Simulation summary

rhombohedral In₃TiO₆ in R3 | PBEsol | minimum optical phonon frequency ω_min at the Γ point (imaginary modes negative): 107.9 cm^-1